Computed values

| formula | case | functional | remark | oxygen-17 quadrupolar coupling C_Q [MHz] |
|---|---|---|---|---|
| amorphous InGaZnO4 with a low mass density of 5.24 g cm⁻³ | O atom (bonded to 1 In, 1 Ga and 2 Zn; to 1 In, 1 Ga and 1 Zn without the defect; 2.79 Å from the defect) at an O vacancy (charge +2; the missing O was bonded to 1 In, 1 Ga and 1 Zn; nearest metals In at 1.8 Å, Zn at 2.1 Å, Ga at 2.5 Å, Zn at 2.8 Å and Zn at 3.1 Å) | LAK on r2SCAN geometries | such values missed their lab check; a learned potential made the glass; includes a lasting rearrangement of the glass | -2.63 |